| Formula | Symmetry | Case | Method | Remark | Result |
|---|---|---|---|---|---|
| uncovered (0001) face of ruthenium | - | C atom (bonded to O and 2 C, and to Ru of the surface; C-O 1.42 Å, C-C 1.44 to 1.50 Å, C-surface Ru 2.11 Å) of intact adsorbed hexafluoroacetylacetone (enol), areal coverage of 0.99 per square nanometer | r2SCAN on r2SCAN+rVV10 geometries | - | net Bader charge of the carbon atom in the ground state 0.41 e; Bader charge on C in the core-hole state, including the charge of the hole -0.55 e; adsorbate's uptake of Bader electrons in response to core ionisation (overstates the charge transfer) 0.82 |
| bare Co(0001) | - | C atom (bonded to 2 H, C and S) of intact adsorbed EtSH, coverage 1.19 per nm² | r2SCAN on r2SCAN+rVV10 geometries | at best metastable, as a reacted form is lower | net Bader charge of the carbon atom in the ground state -0.09 e; Bader charge on C in the core-hole state, including the charge of the hole -1.06 e; adsorbate's uptake of Bader electrons in response to core ionisation (overstates the charge transfer) 0.68 |
| gaseous 1-dimethylamino-2-methyl-2-propanol (Hdmamp) | - | C atom (bonded to O and 3 C), free molecule | r2SCAN on r2SCAN+rVV10 geometries | - | net Bader charge of the carbon atom in the ground state 0.57 e; Bader charge on C in the core-hole state, including the charge of the hole -0.56 e |
| adsorbate-free Si(100) with buckled Si-Si dimers in a p(2×2) arrangement | - | C atom (bonded to 2 H, O and C) of intact adsorbed EtOH, areal coverage of 0.85 per square nanometer | r2SCAN on r2SCAN+rVV10 geometries | - | net Bader charge of the carbon atom in the ground state 0.33 e |
| uncovered (111) face of iridium | - | C atom (in C3H9Si; bonded to 3 H and Si; one of 3 alike) of reacted SiHMe3 (split into C3H9Si (on Ir) and H (on Ir)), areal coverage of 0.98 per square nanometer | r2SCAN on r2SCAN+rVV10 geometries | other products may be lower | net Bader charge of the carbon atom in the ground state -0.73 e; Bader charge on C in the core-hole state, including the charge of the hole -1.40 e; adsorbate's uptake of Bader electrons in response to core ionisation (overstates the charge transfer) 0.48; range (max − min) of C 1s shifts over like atoms in the initial-state approximation 0.08 eV |
| clean β-Si₃N₄(0001) surface | - | C atom (in C3H8Si; bonded to 2 H and Si, and to Si of the surface) of reacted SiMe3Cl (split into C3H8Si (on N and Si), H (on N) and Cl (on Si)), areal coverage of 0.67 per square nanometer | r2SCAN on r2SCAN+rVV10 geometries | the surface is metastable, as it has a lower form; other products may be lower | net Bader charge of the carbon atom in the ground state -1.45 e; Bader charge on C in the core-hole state, including the charge of the hole -1.72 e; adsorbate's uptake of Bader electrons in response to core ionisation (overstates the charge transfer) 0.25 |
| β-Ga2O3 | C2/m | C on O's site next to N on O's site, charge -1, on the O site with 3 Ga at 1.84 to 1.94 Å, atom: C with 1 N at 1.56 Å and 3 Ga at 1.93 to 1.97 Å, part of the defect | r2SCAN meta-GGA | - | net Bader charge on C in the ground state -0.84 e |
| bare (100) face of TiN | - | C atom (bonded to 2 C and N) of intact adsorbed aniline, areal coverage of 0.86 per square nanometer | r2SCAN on r2SCAN+rVV10 geometries | - | net Bader charge of the carbon atom in the ground state 0.31 e; Bader charge on C in the core-hole state, including the charge of the hole -0.87 e; adsorbate's uptake of Bader electrons in response to core ionisation (overstates the charge transfer) 1.04 |